## magnesium oxide (Fm-3m), cadmium substitutional on magnesium, charge +1, spin 1/2, about D2h symmetry, nucleus: Cd with 6 O at 2.14 to 2.22 Å, part of the defect, 2.14 Å from the atom with the most spin
DD-PBE0 on HSE06 geometries results
net spin on the atom (in its Voronoi cell): 0.124 electrons

## a Ga dangling bond (backed by three As) with Si in place of the Ga near the interface of Al2O3 on In0.5Ga0.5As(110), 1.1 Å into the In0.5Ga0.5As from interface 1, the upper (110) face of In0.5Ga0.5As against Al2O3
r2SCAN meta-GGA results
remark: one site in one model; not checked against measurements
passivation reaction energy (negative if exothermic) exchanging atoms with Si and α-Ga (Fermi level at mid-gap of In0.5Ga0.5As): 1.09 eV

## monoclinic gallium(III) oxide, nitrogen substitutional on oxygen next to a zinc substitutional on gallium, charge +2, at a 4-fold site of Ga and a 3-fold site of O, C1 symmetry, local vibrational mode: the only one, mainly a stretch of O-N
PBEsol at r²SCAN's lattice results
remark: its lab check passed, but had no case like this
harmonic wavenumber: 1319 cm-1

## amorphous In-Ga-O with In:Ga = 2:1, O atom (bonded to 4 In; 3.03 Å from the defect) at interstitial H (charge -1; as a hydroxyl; nearest metals Ga at 2.4 Å, In at 2.5 Å, In at 2.6 Å, In at 2.6 Å and In at 2.9 Å)
HSE06 on r²SCAN geometries results
remark: such values missed their lab check; a learned potential made the glass; it may ionize in a larger cell; metals trap two of the electrons, and in HSE06 such forms are almost never as stable as charge +1
quadrupole coupling C_Q of ¹⁷O: 1.91 MHz

## iridium (Fm-3m), solute element Mn at the (111)-oriented free surface, unreconstructed, with the B step (close-packed, with a triangular microfacet), on the vicinal (332) surface with terraces 12.5 Å wide, one Mn per 8.1 Å of step, with Mn in place of a step-edge Ir atom
RPBE on rescaled PBEsol geometries results
magnetic moment of Mn: 3.7 μB

## the aqueous cleavage of the In-As bond of In(OH)2(H2O)-AsH2 (a cluster model of InAs) by acetic acid, 3 further explicit waters, etchant at 1 mol/L, a path on which the metal first binds the new group
r²SCAN-D4/SMD//B3LYP-D4 results
remark: this method missed its lab check; the change with temperature is unreliable; the metal has fewer neighbors than in many solids, so may react far more easily than its film; the metal may hold too few waters; ωB97M-V's barriers on metals are below measured ones
log10 of the Eyring rate per bond in s⁻¹ (80 °C, 1 mol/L of etchant): -0.9

## amorphous In-Ga-Zn oxide (In:Ga:Zn = 5:1:6), O atom (neighbours In at 2.06 Å (which has 6 O), In at 2.08 Å (5 O), In at 2.14 Å (6 O); 3.62 Å from the defect) at an O vacancy (charge 0; the missing O was bonded to 4 Zn; nearest metals Zn at 1.5 Å, Zn at 1.6 Å, Zn at 1.7 Å, Zn at 2.9 Å and Zn at 3.2 Å)
r2SCAN meta-GGA results
remark: such values missed their lab check; a learned potential made the glass
quadrupole coupling C_Q of ¹⁷O: 4.16 MHz
field-gradient asymmetry η: 0.47

## Sc-doped polar orthorhombic HfO2 (Pca2₁) with Sc on 6.25% of cation sites and charge-compensating vacancies on 1.56% of O sites, (001) film at +1% biaxial strain, one quasi-random Hf30Sc2O63 cell, uniform polarization reversal with oxygen crossing the cation planes, through Pbcm
r²SCAN+rVV10 results
remark: not checked against measurements
switching barrier: 168.3 meV per formula unit
energy of the reversed state relative to the start, with the dopants left in place: 1.9 meV per formula unit
spontaneous polarization (half the charge switched along c): 68.4 μC/cm²

## hydroxylated hexagonal-phase La2O3 (0001) (OH coverage = 10.0 nm⁻²), reaction O-H* + La(iPrCp)3 → O-La(iPrCp)2* + iPrCpH (first ligand exchange), 1.20 nm² cell
transition-state theory on r²SCAN+rVV10 results
remark: this method missed its lab check on barriers; a higher saddle may lie on the way; crowded by its periodic images; the products lie above the transition state
log10 of the rate constant of crossing the barrier in s⁻¹ (from the adsorbed state, 100 °C): 4.1
log10 of the rate constant of crossing the barrier in s⁻¹ (from the adsorbed state, 200 °C): 5.9
log10 of the rate constant of crossing the barrier in s⁻¹ (from the adsorbed state, 300 °C): 7.1
log10 of the rate constant of crossing the barrier in s⁻¹ (from the adsorbed state, 400 °C): 7.9

## zinc-blende ZnS, interstitial chlorine diffusion, path: the lowest for long-range travel, charge -1
r2SCAN meta-GGA results
remark: not checked against measurements
migration barrier: 0.40 eV
migration volume (positive if pressure raises the barrier): -5.6 Å³
slope of the migration barrier with tensile biaxial strain in the (001) plane (minimum over orientations): 19 meV/%
slope of the migration barrier with tensile biaxial strain in the (001) plane (maximum over orientations): 29 meV/%
slope of the migration barrier with tensile strain under uniaxial stress along [110] (minimum over orientations): -64 meV/%
slope of the migration barrier with tensile strain under uniaxial stress along [110] (maximum over orientations): 94 meV/%

## monoclinic HfO2 (P21/c), W on Hf's site next to interstitial H, net spin 0 μB at charge +3 and 1 μB at charge +2
r2SCAN meta-GGA results
remark: the pair isn't bound at some charges; the host also self-traps holes; such energies were too low in their lab check
vertical emission energy if radiative (hole capture at charge +2): 1.20 eV
vertical photoionization energy (hole release from charge +3): 2.89 eV

## TiAlN2 (I41/amd), S trapped at a vacancy of Ti, S next to 2 N, one Al atom moved from its own site to a site of Ti
PBEsol on rescaled r²SCAN geometries results
remark: not checked against measurements; the small cell strains the interstitial, raising its energy; the lone vacancy reconstructs, with one Al atom moved from its own site to a site of Ti
binding energy of interstitial S to the vacancy (positive if they attract, without zero-point energy): 1.69 eV
binding energy of interstitial S to the vacancy (positive if they attract, with zero-point energy from r2SCAN): 1.69 eV

## Cu3Al (Pmmn), suspended 0.47 nm diameter [100]-oriented nanowire, with the a axis shorter than b, 6 atoms per repeat, as Al2Cu4, 300 K, current along the wire
PBEsol on rescaled r²SCAN geometries results
remark: not checked against measurements
ballistic conductance (Fermi level shifted by -0.2 eV): 3.97 G₀
ballistic conductance (Fermi level shifted by -0.1 eV): 4.00 G₀
ballistic conductance (Fermi level shifted by +0.1 eV): 4.78 G₀
ballistic conductance (Fermi level shifted by +0.2 eV): 4.42 G₀

## α-aluminum oxide (R-3c), lanthanum substitutional on aluminum next to a zirconium substitutional on aluminum, charge 0, spin 1/2, about C3 symmetry, nucleus: Al with 6 O at 1.83 to 2.00 Å, 2.89 Å from the atom with the most spin, mean of 3 alike
HSE06 hybrid DFT results
remark: the isotropic part lacks core polarization
isotropic ²⁷Al hyperfine coupling a: 4.37 MHz
axial ²⁷Al hyperfine coupling b (A∥ = a + 2b): 0.48 MHz

## wurtzite aluminum nitride, zirconium substitutional on aluminum next to a zirconium substitutional on aluminum, charge +1, spin 1/2, about Cs symmetry
HSE06 hybrid DFT results
net spin on all the Al atoms: 0.12 electrons
net spin on all the N atoms: 0.28 electrons
net spin on all the Zr atoms: 0.60 electrons

## gas-phase dissociative ionization e⁻ + CoCl2(NHMe2) → CoCl2 + HNMe2⁺ + 2 e⁻
CCSD(T)//ωB97X-D3(BJ) results
remark: not checked against measurements
thermochemical threshold energy at 0 K: 9.75 eV

## ligand dissociation (Al(N(CH3)2)3Cl* → Al(N(CH3)2)2Cl* + N(CH3)2*) on the Al termination of NiAl(100)
RPBE//rev-vdW-DF2 results
remark: this method puts whole depositions too far uphill
reaction energy (each species adsorbed separately): -0.97 eV

## initially adsorbate-free monoclinic WO3(001) after uptake of 5.5 HBr per nm², 1.08 nm² cell
r²SCAN+rVV10 results
mean Bader charge (added H bonded to 1 O): 0.64 e
mean H-O bond length (added H bonded to 1 O): 1.019 Å

## wurtzite ZnO with Li on 4.17% of the cation sites and compensating vacancies on 2.08% of the O sites, stress-free, one quasi-random Zn46Li2O47 cell, single domain
r2SCAN meta-GGA results
remark: the same calculation in r2SCAN+rVV10 missed its lab check
piezoelectric constant d33: 12.4 pm/V
piezoelectric constant d31: -6.1 pm/V
piezoelectric constant d15: -13.4 pm/V
piezoelectric constant d33,f of a clamped film (along c): 6.12 pm/V

## amorphous In-Zn oxide (In:Zn = 1:1), O atom (neighbours Zn at 1.87 Å (which has 2 O), Zn at 1.92 Å (4 O), In at 2.11 Å (6 O); 3.26 Å from the defect) at an O vacancy holding one H (charge 0; as H on metal; the missing O was bonded to 1 In and 2 Zn; nearest metals Zn at 1.8 Å, Zn at 1.9 Å, In at 2.7 Å, Zn at 3.2 Å and Zn at 3.7 Å)
LAK on r²SCAN geometries results
remark: not checked against measurements; a learned potential made the glass; this form is never the stable one in HSE06
isotropic ¹⁷O hyperfine coupling: -21.5 MHz
principal ¹⁷O hyperfine value (smallest in size): -13.5 MHz
principal ¹⁷O hyperfine value (middle in size): -13.5 MHz
principal ¹⁷O hyperfine value (largest in size): -37.5 MHz

## a shorted capacitor of polar (Pca21) Hf0.5Zr0.5O2 (001) between Ru(0001) electrodes, 8 cation planes thick, ordered alloy, hcp Ru strained to fit the film, abrupt single-domain model, polarization counted from cubic fluorite, polarized from bottom to top, with one O moved from the film's outermost layer into the electrode at the bottom interface, one per 79 Å², neutral cell
r²SCAN+rVV10 results
remark: not checked against measurements; the electrode is strained by up to 5.9%
number of electrons that the defect gives the bottom electrode's own atoms (Bader): -0.02
number of electrons that the defect gives the top electrode's own atoms (Bader): 0.03
Bader charge of the moved O: -0.91 e
depth of the moved O past the electrode's first metal plane: 0.50 Å

## amorphous Ga-Zn-O with Ga:Zn = 5:1, O atom (bonded to 2 Ga and 1 Zn at 1.84 to 2.03 Å), defect-free, quenched sample 8
HSE06 on r²SCAN geometries results
remark: such values missed their lab check; a learned potential made the glass
quadrupole coupling C_Q of ¹⁷O: 5.32 MHz

## reaction Mo((CH3)3CN)2(N(CH3)2)2* → Mo((CH3)3CN)2(CH3NCH2)(N(CH3)2)* + H* on Mo(321) precovered with 5.4 CH3 per nm², 1.67 nm² cell
RPBE//rev-vdW-DF2 results
remark: the barrier may be far too high, as the path may not begin at the reactant's lowest pose; the layer rearranges into a higher form than its reference, and a lower one may exist; the search may have missed a lower arrangement of the layer
energy of the transition state relative to the gas-phase reactant: 5.40 eV

## interstitial Zn near a-SiO2 on a-InGaZnO4, model 2, 0.7 Å into the amorphous SiO2 from interface 1, bonded to 4 O at charge +2, bonded to 4 O at charge 0
r2SCAN meta-GGA results
remark: one site in one model; includes a wider rearrangement of the stack; not converged with the cell's size; the same calculation in HSE06 missed its lab check
effective correlation energy U (charge +1): -0.58 eV